DFT results

HSE12 gives a WCr(110) slab (space group Pm-3m) (d_slab = 10.6 Å) a vacuum work function of 5.06 eV.
BEEF-vdW predicts that the (11-20) surface of Zr2NiAsP (space group P63/mmc) (5.7 Å film) has a vacuum work function of 4.34 eV.
r2SCAN meta-GGA predicts that the (100) surface of MnFeAl (space group P4/nmm) (5.6 Å film) has a vacuum work function of 3.67 eV.
HSEsol gives a TiV2(110) slab (space group I4/mmm) (d_slab = 8.6 Å) a vacuum work function of 4.80 eV.
GGA-PBEsol gives a FeN2(010) slab (space group Pnnm) (d_slab = 6.8 Å) a vacuum work function of 4.18 eV.
r2SCAN+SOC predicts that an ordered Ta0.5Nb0.5C(100) slab (space group P4/nmm) (d_slab = 9.4 Å) has a vacuum work function of 3.87 eV.
r2SCAN meta-GGA gives the (111) surface of Rb2MnI6 (space group Fm-3m) (19.2 Å film) a vacuum work function of 5.67 eV.
r2SCAN+SOC gives a freestanding sheet of IrSnS4 (space group C2/m) (4 layers thick) a vacuum work function of 6.43 eV.
GGA-PBEsol predicts that the (11-20) surface of BaHfAs2 (space group R-3m) (10.0 Å film) has a vacuum work function of 3.49 eV.
vdW-DF-cx gives a freestanding sheet of Zr6S3Se8Cl (two solute atoms far from each other) (remark: doubtful) a vacuum work function of 5.08 eV.
r2SCAN meta-GGA gives a (110) surface slab of AuAg8 (parent-cubic {100} orientation, thickness of about 12 Å, with replacement of the outermost silver by indium) a vacuum work function of 3.94 eV.
HSE06 hybrid DFT predicts that a MnRhP(001) slab (space group Pnma) (d_slab = 7.0 Å) has a vacuum work function of 4.33 eV.